rev-vdW-DF2 run on OH-covered monoclinic HfO₂(-111) (2.3 terminal OH nm⁻², 2.3 bridging OH nm⁻²), band of the symmetric C-H stretch of CH3 bonded to C (2 modes per cell) at the reacting site after the step O-H* + GaEt3 → O-GaEt2* + C2H6, simulation cell of 1.3 nm² (remark: not checked against measurements; the product may have lower forms) finished: IR intensity per cell with the field normal to the surface = 24 km/mol
transition-state theory with Eckart tunneling on ωB97M-V//ωB97X-D3(BJ) run on gas-phase protolysis Ru(C2H5)Cp(CO)2 + CH3SH → Ru(CH3S)Cp(CO)2 + C2H6 (remark: this method missed its lab check on rates) finished: log10(k_∞/cm³ molecule⁻¹ s⁻¹) at 100 °C = -40.6, log10(k_∞/cm³ molecule⁻¹ s⁻¹) at 200 °C = -35.2, log10(k_∞/cm³ molecule⁻¹ s⁻¹) at 300 °C = -31.6, log10(k_∞/cm³ molecule⁻¹ s⁻¹) at 400 °C = -29.0
DFT-r2SCAN run on extra gold atom in CH₂-bridged organosilicate glass (SiCOH) with a CH₂ bridge fraction of 0.25, E_F = E_g/2 above the VBM (remark: not checked against measurements; the glass is a bond-switching model; no lower charge was tried) finished: ground-state charge state = -1 e
PBEsol ΔSCF on r2SCAN+rVV10 geometries run on clean m-ZrO₂(001), C atom (in C3H9Si; bonded to 3 H and Si; one of 3 alike) of reacted SiMe3Cl (split into C3H9Si (on O) and Cl (on Zr)), coverage = 0.93/nm2 (remark: not checked against measurements; the surface is metastable, as it has a lower form; other products may be lower) finished: C 1s CLS (ref.: C bonded to 3 H and 1 Si in gas-phase TMSCl) = -0.92 eV
r2SCAN+rVV10 run on layered hexagonal (held flat) AlN with Ca on 8.33% of the cation sites and Zr on 8.33% of the cation sites, clamped to the wurtzite phase's (0001) plane at +3% biaxial strain, one quasi-random Al40Ca4Zr4N48 cell finished: effective coordination number (ECN) of N = 3.9, average bond distance of N to its bonded neighbors = 1.933 Å
transition-state theory on HSE06-D3(BJ)//r2SCAN+rVV10 run on OH-terminated amorphous InGaZnO₄ (6.9 OH nm⁻²), reaction OH* + EtOH → OEt* + H2O (surface group's replacement), simulation cell of area 1.16 nm² (remark: not checked against measurements; one patch of a glass that a learned potential made; the barrier may be largely the molecule's release from another site; the products lie above the transition state) finished: log_10 k(300 °C) for barrier crossing by the adsorbed reactant (k in s⁻¹) = 6.8, log_10 k(400 °C) for barrier crossing by the adsorbed reactant (k in s⁻¹) = 7.7
binary-encounter-Bethe (BEB) theory on G0W0 levels//ωB97X-D3(BJ) run on gaseous CH2tBu, name: neopentyl radical (remark: this method missed its lab check) finished: peak value of the total electron ionisation cross-section Q_ion = 14.7 Å²
PBEsol ΔSCF on r2SCAN+rVV10 geometries run on β-Si3N4(0001) with 6.0 OH and 6.0 NH per nm², C atom (bonded to H, 2 C and Mg; one of 10 alike) of intact adsorbed MgCp2, coverage 0.67 per nm² (remark: not checked against measurements; the surface is metastable, as it has a lower form) finished: C 1s BE shift from Cp2Mg vapor (reference atom: C bonded to H, 2 C and Mg) = -1.12 eV
DFT-r2SCAN run on amorphous Ga-Zn-O with Ga:Zn = 1:1, Zn atom (neighbours O at 1.90, 1.98 and 2.03 Å; H at 1.67 Å; nearest metal Ga at 2.98 Å; 1.67 Å from the defect) at an O vacancy holding one H (charge 0; as H on metal; the missing O was bonded to 1 Ga and 3 Zn; nearest metals Zn at 1.8 Å, Zn at 1.9 Å, Ga at 1.9 Å, Ga at 2.9 Å and Zn at 3.0 Å) (remark: not checked against measurements; a learned potential made the glass; it may ionize in a larger cell; the isotropic part lacks core polarization; this form is never the stable one in HSE06) finished: a_iso(⁶⁷Zn) = 9.6 MHz, principal ⁶⁷Zn hyperfine coupling constant of smallest magnitude = 5.8 MHz, intermediate-magnitude principal value of the ⁶⁷Zn hyperfine tensor = 7.9 MHz, principal ⁶⁷Zn hyperfine coupling constant of largest magnitude = 15.2 MHz
LC-ωPBE-D3(BJ)/SMD//B3LYP-D4 run on H₃PO₄-mediated aqueous Si-O bond scission in Si(CH₂Cl)(CH₃)₂-OSiH₃, modelling a silylated oxide or a low-k film, with 3 extra water molecules treated explicitly, 1 mol L⁻¹ etchant, direct pathway involving no adduct (remark: this method missed its lab check) finished: overall free-energy barrier ΔG‡ (25 °C, largest climb from the reactants or any earlier minimum) = 102.9 kJ mol⁻¹, lg(k/s⁻¹) per bond from Eyring theory at 25 °C and c(etchant) = 1 mol/L = -5.2
DFT-HSE06 run on O vacancy with added H near the interface of amorphous Al₂O₃ on ZnO(11-20), 0.5 Å deep in ZnO, measured from interface 1 (remark: one site in one model) finished: net magnetic moment (spin only) in charge state +1 = 0.00 μB, nearest-neighbour distance of the H atom (H–Zn), q = +1 = 1.815 Å, partial charge of the hydrogen atom from intrinsic atomic orbitals, charge state +1 = -0.59 e
PBEsol on HSE06 geometries run on ZrSiO4 [I41/amd], F on O's site next to a vacancy of Si, charge 0, spin 1/2, about Cs symmetry, nucleus: Si with 4 O at 1.62 to 1.64 Å, 4.33 Å from the atom with the most spin, mean of 2 alike (remark: the isotropic part lacks core polarization) finished: isotropic ²⁹Si hyperfine parameter A_iso = 0.70 MHz, A_dip(²⁹Si) (A∥ = A_iso + 2A_dip) = -0.13 MHz
r2SCAN ΔSCF on r2SCAN+rVV10 geometries run on bare θ-TaN(0001), ending in Ta, F atom (in C5HF6O2; bonded to C; one of 6 alike) of reacted hexafluoroacetylacetone (enol) (split into C5HF6O2 (on Ta) and H (on Ta)), coverage = 1.12/nm2 (remark: not checked against measurements; the surface is metastable, as it has a lower form; other products may be lower) finished: core-level F 1s binding-energy shift (relative to F bonded to C in gaseous Hhfac, a mean over 6 such atoms, after adding the adsorbate-free surface's work function) = -2.23 eV, initial-state part of the F 1s shift (relative to F bonded to C in gaseous Hhfac, a mean over 6 such atoms, after adding the adsorbate-free surface's work function) = -0.15 eV, final-state (screening) part of the F 1s shift (relative to F bonded to C in gaseous Hhfac, a mean over 6 such atoms, after adding the adsorbate-free surface's work function) = -2.08 eV
HSE06-D3(BJ)//r2SCAN+rVV10 run on NiF₂ (110), reaction NiH* + F* + H2(g) → NiH2* + HF(g) at a top Ni atom (originally bonded to 5 F), cell area 1.20 nm² (remark: not checked against measurements) finished: reaction energy for uptake of the ligand = 1.10 eV
r2SCAN + Kubo-Greenwood on PBEsol geometries run on Cu [Fm-3m, #225], manganese atoms randomly occupying copper lattice sites, c = 2.9/100 per lattice site, FM starting guess, static ions, averaged over current directions (remark: over 15% unsure, as the sampled cells differ; functionals differ widely on it; from only two cells; this functional tends to overestimate metals' moments) finished: spin-resolved residual resistivity for spin aligned with the starting magnetization = 0.78 micro-ohm cm, single-spin-channel residual resistivity ρ_0 (spin antiparallel to the initial magnetisation) = 21 micro-ohm cm
r2SCAN ΔSCF run on HfZrO₄ [Pc, #7], La-on-Hf substitution neighboring a missing O atom (LaHf–VO), polar orthorhombic phase, Hf and Zr in alternate (001) planes, charge -1, on the O site with 2 Hf at 2.04 to 2.13 Å and 1 Zr at 2.17 Å, atom: Zr with 6 O at 2.06 to 2.30 Å, 2.2 Å from the defect (remark: such values missed their lab check, which had only other elements) finished: Zr 3d core-level shift (CLS) referenced to the ideal bulk crystal = -1.49 eV, initial-state component of the zirconium 3d XPS chemical shift, referenced to the defect-free host = -0.74 eV, core-hole screening component of the zirconium 3d XPS chemical shift vs. the defect-free crystal = -0.75 eV